Simulation summary

amorphous-phase Al₂SiO₅, reaction Si-O + HF → Si-F + H-O of one molecule with one Si-O bond, at one 1.61 Å bond picked for a low product, with the attacked Si bonded to 4 O, and the leaving O to 1 Si and 1 Al at an angle of 155° to the bond, in the product
functional: r2SCAN+rVV10
remark: a learned potential made the glass; other bonds change too; the molecule splits at another bond first
Bader charge of the attacked Si: 3.25 e
Bader charge of the leaving O: -1.47 e
Bader charge of the molecule's F: -0.90 e
Bader charge of the transferred H: 0.64 e

MoSe₂ (6 layers, stacked AbA BcB CaC AbA BcB CaC), site letters run upward through the stack, cations lowercase and anions uppercase
functional: rev-vdW-DF2
remark: not checked against measurements
valence band maximum relative to the vacuum above: -5.304 eV
conduction band minimum relative to the vacuum above: -4.496 eV

polar orthorhombic (Pca21) Hf0.5Zr0.5O2 with Sb on 6.25% of the cation sites and compensating vacancies on 1.56% of the O sites, stress-free, one quasi-random Hf15Zr15Sb2O63 cell
functional: LDA
mean static permittivity (at fixed strain): 23.9
static permittivity along the long axis a (at fixed strain): 21.6
static permittivity along b (at fixed strain): 25.7
static permittivity along the polar axis c (at fixed strain): 24.5

In₂O₃ with an amorphous structure, O atom (bonded to 4 In; 3.28 Å from the defect) at interstitial H (charge -1; as a hydroxyl; nearest metals In at 2.6 Å, In at 2.7 Å, In at 2.7 Å, In at 2.8 Å and In at 2.9 Å)
functional: r2SCAN
remark: not checked against measurements; a learned potential made the glass; it may ionize in a larger cell; metals trap two of the electrons, and in HSE06 such forms are almost never as stable as charge +1; without the cell's charged background, about 0.2 eV higher per unit of positive charge; with the core hole its sign may differ
initial-state O 1s binding-energy shift (relative to its element's mean in the defect-free film): 0.04 eV
initial-state O 1s binding-energy shift (relative to the same atom without the defect): 0.22 eV

amorphous Ta2O5 with 4.7 OH per nm², reaction O-H* + Ru(tmm)(CO)3 → O-Ru(CO)3(tmm·H)* (Ru(tmm)(CO)3 = tricarbonyl(trimethylenemethane)ruthenium) at a full inhibitor layer of bis(dimethylamino)dimethylsilane (bound by SiMe2(NMe2)2 + H* → SiC4H12N* + C2H7N; 3.1 per nm²), 1.27 nm² cell, gas at 10 Pa
functional: transition-state theory on r2SCAN+rVV10
remark: not checked against measurements; an upper limit; from a constrained structure, not a true saddle; one patch of a glass that a learned potential made; the slab has a lower form; the true top may be higher; with estimated vibrations
log10 of the prefactor of the reaction from the adsorbed state in s⁻¹ (250 °C): 12.9
log10 of the rate constant of the reaction from the adsorbed state in s⁻¹ (250 °C): -10.9

wurtzite AlN (space group P63mc), Sb on N's site, in its lowest form at each charge
functional: r2SCAN
remark: not checked against measurements
lowest principal value of the elastic dipole (positive if it expands the crystal) (charge +2, Fermi level at the valence band top): 21.1 eV
middle principal value of the elastic dipole (positive if it expands the crystal) (charge +2, Fermi level at the valence band top): 28.3 eV
highest principal value of the elastic dipole (positive if it expands the crystal) (charge +2, Fermi level at the valence band top): 35.4 eV

gaseous Ni(CO)3(OH2), name: aquatricarbonylnickel
functional: PBE0-D3(BJ)//ωB97X-D3(BJ)
remark: not checked against measurements
vertical electron affinity: 0.45 eV
adiabatic electron affinity (the anion is in loosely held pieces): 1.39 eV
anion vertical detachment energy (the anion is in loosely held pieces): 1.67 eV

Mo(cyclo[CCHCHCHCHCH])(C₆H₆)* dissociation on Si-terminated Mo₃Si(110) (forming Mo(C₆H₆)* + cyclo[CCHCHCHCHCH]*)
functional: harmonic transition-state theory on optB88-vdW//rev-vdW-DF2
remark: the same calculation in rev-vdW-DF2 missed its lab check on barriers
log10 of the forward rate constant in s⁻¹ (200 °C): 8.2
log10 of the forward rate constant in s⁻¹ (300 °C): 8.9
log10 of the forward rate constant in s⁻¹ (400 °C): 9.5
log10 of the backward rate constant in s⁻¹ (300 °C, per site at unit coverages): 4.6